Calculated properties

Formula; Symmetry; Theory; Resistivity ρa at T = 300 K [micro-ohm cm]; Resistivity parallel to c at 300 K [micro-ohm cm]
Ca3Pd2 intermetallic; R-3; r²SCAN; 24; 15